When monoclinic Ca2MnGeO6 (P2_1/c, No. 14) is calculated with r²SCAN, the density is 4.87 g/cm³, the energy above competing phases is 46 meV/atom and the cohesive energy is 5.36 eV/atom. We ran r²SCAN on CoRu3 (P-6m2) and found that its density is 11.62 g/cm³, its energy above competing phases is 108 meV/atom, its cohesive energy is 5.80 eV/atom and its states at Fermi level is 0.81 per eV per atom. When LiLa3HfTiO9 (P3c1) is calculated with r²SCAN, the density is 6.82 g/cm³, the energy above competing phases is 38 meV/atom and the cohesive energy is 6.87 eV/atom. When Ca4TiAs4 (P212121) is calculated with r²SCAN, the density is 3.73 g/cm³ and the cohesive energy is 4.01 eV/atom. When (H3O)Fe2O(AsF6)4F (Pmc21) is calculated with r2SCAN+U+rVV10, the density is 3.57 g/cm³ and the energy above competing phases is 23 meV/atom. We ran r2SCAN+rVV10 on monoclinic MgZrAs2Se6 (P2_1/c, No. 14) and found that its density is 4.83 g/cm³, its energy above competing phases is 64 meV/atom and its cohesive energy is 3.79 eV/atom. We ran r²SCAN on Cr6Ru (I4/mmm) and found that its density is 7.57 g/cm³, its energy above competing phases is 70 meV/atom, its cohesive energy is 3.82 eV/atom and its states at Fermi level is 0.51 per eV per atom. We ran r²SCAN on monoclinic barium dimolybdate (P2_1/c, No. 14) and found that its density is 4.96 g/cm³, its energy above competing phases is 25 meV/atom and its cohesive energy is 5.78 eV/atom. We ran r²SCAN on Fe2Ga3Al5 (C2) and found that its density is 4.68 g/cm³, its energy above competing phases is 104 meV/atom, its cohesive energy is 3.64 eV/atom and its states at Fermi level is 0.10 per eV per atom. We ran r²SCAN on MgNi10Fe14O32 (C2/m) and found that its density is 5.52 g/cm³, its energy above competing phases is 34 meV/atom and its cohesive energy is 5.14 eV/atom. We ran r²SCAN on hexagonal AlMo2N5 (P6_3/mmc, No. 194) and found that its density is 5.06 g/cm³, its energy above competing phases is 421 meV/atom, its cohesive energy is 5.17 eV/atom and its states at Fermi level is 0.42 per eV per atom. We ran r2SCAN+U on Mo5O12 (R-3c) and found that its density is 3.47 g/cm³. When monoclinic CoPd7Ga4 (Pm, No. 6) is calculated with r²SCAN, the density is 10.43 g/cm³, the energy above competing phases is 47 meV/atom, the cohesive energy is 4.28 eV/atom and the states at Fermi level is 0.35 per eV per atom. When monoclinic Ga2AlSbTe6 (C2/m, No. 12) is calculated with r2SCAN+rVV10, the density is 5.31 g/cm³, the energy above competing phases is 55 meV/atom and the cohesive energy is 3.06 eV/atom. When orthorhombic Ti2VSiP5 (P2_12_12_1, No. 19) is calculated with r2SCAN+rVV10, the density is 4.44 g/cm³, the energy above competing phases is 62 meV/atom, the cohesive energy is 4.94 eV/atom and the states at Fermi level is 0.18 per eV per atom. We ran r²SCAN on triclinic PmScSiO5 (P-1, No. 2) and found that its density is 4.95 g/cm³ and its energy above competing phases is 96 meV/atom. When trigonal Sc2Be3SiC4 (P-3m1, No. 164) is calculated with r²SCAN, the density is 3.41 g/cm³, the energy above competing phases is -67 meV/atom and the cohesive energy is 5.99 eV/atom. We ran r²SCAN on Bi2O3 (R-3) and found that its density is 4.86 g/cm³, its energy above competing phases is 174 meV/atom and its cohesive energy is 3.73 eV/atom. As measured, Bi2O3 (P21/c) has a cohesive energy of 1735.6 kJ/mol, or 3.5977 eV per atom (298 K, enthalpy of atomisation at 298.15 K). As measured, Bi2O3 (α (bismite), P21/c) has a density of 9.37 g/cm³ (calculated from unit cell, X-ray density). We ran r2SCAN+U on Mg6Ni3Fe2O12 (C2) and found that its density is 4.71 g/cm³ and its energy above competing phases is 42 meV/atom. We ran r2SCAN+U on monoclinic MnSi2B2O8 (P2_1/c, No. 14) and found that its density is 3.28 g/cm³ and its energy above competing phases is 29 meV/atom. When tetragonal LiSrCuO2 (I4/mmm, No. 139) is calculated with r²SCAN, the density is 4.44 g/cm³, the energy above competing phases is 217 meV/atom and the cohesive energy is 4.36 eV/atom. When rhombohedral Ag3CoF6 (R-3m, No. 166) is calculated with r²SCAN, the density is 6.03 g/cm³ and the cohesive energy is 3.45 eV/atom. When triclinic LaVF7 (P-1, No. 2) is calculated with r2SCAN+U+rVV10, the density is 4.39 g/cm³ and the energy above competing phases is 10 meV/atom. When trigonal Al2WO6 (P321, No. 150) is calculated with r²SCAN, the density is 6.46 g/cm³, the energy above competing phases is 70 meV/atom and the cohesive energy is 6.36 eV/atom.